Simulation summary

When Li2ScAlO4 (I-4m2) is calculated with r²SCAN, the min ω$_{opt}$(Γ) is 148 cm^-1 and the ω$_{max}$(Γ) without LO-TO splitting is 614 cm^-1.
We ran r²SCAN+U on CuTi2O5 (C2/c) and found that its theoretical E$_g$ is 1.11 eV.